{"compound": "HgGaSbTe", "space_group": "R3m", "method": "the study of doping limits (r2SCAN, against HSE06's band edges)", "n-type Fermi-level pinning position below the conduction band edge [eV]": -0.39, "p-type dopability limit above the valence band edge [eV]": 0.17, "minimum of the electron and hole doping limits [eV]": -0.39}
{"compound": "ZrTa2N", "space_group": "P4/nmm", "system": "(001) surface", "method": "RPBE", "DFT-RPBE CO adsorption energy [eV]": -0.722}
{"compound": "Sn5O6", "space_group": "P21/c", "system": "(100) surface, slab: large", "method": "the study of adsorption in HSE06 (starting from r2SCAN+rVV10's structures)", "energy of adsorption of CO from the Heyd–Scuseria–Ernzerhof (HSE06) functional [eV]": -0.10}
{"compound": "BaIn2Te4", "space_group": "Cccm", "method": "r2SCAN+rVV10", "average volume per atom [Å3/atom]": 38}
{"compound": "Bi3Cd5O12", "space_group": "P-62m", "method": "r2SCAN meta-GGA", "average volume per atom [Å3/atom]": 13}
{"compound": "Hf12TiN7", "space_group": "R-3", "system": "(10-11) surface plane", "method": "r2SCAN meta-GGA", "surface energy σ [J/m^2]": 2.1}
{"compound": "GaAl3P4", "space_group": "P-43m", "system": "Li on Ga's site", "method": "r2SCAN, against HSE06's band edges", "defect-related photoluminescence (PL) peak energy [eV]": 1.08}
{"compound": "Hf3Al2N", "space_group": "P4132", "method": "HSE06 hybrid DFT", "calculated band gap [eV]": 0.0}
{"compound": "CaAu", "space_group": "Cmcm", "system": "(101) surface plane", "method": "r2SCAN+rVV10", "workfunction [eV]": 3.0}
{"compound": "arsenopyrite (iron sulfarsenide)", "system": "(100) surface plane, spin-restricted", "method": "r2SCAN meta-GGA", "surface energy σ [J/m^2]": 1.3}
{"compound": "Sr2Mn(PO4)(P2O7)", "space_group": "P21/c", "system": "neutral Mn vacancy", "method": "r2SCAN+U", "change in total supercell magnetisation on introducing a vacancy [μB]": -7}
{"compound": "Ni3In7", "space_group": "Im-3m", "method": "r2SCAN meta-GGA", "mass density [g/cm³]": 8.39, "signed distance to the hull of all other phases (positive above) [meV/atom]": -15, "energy of cohesion [eV atom⁻¹]": 3.26, "total density of states (TDOS) at E_F [per eV per atom]": 0.21}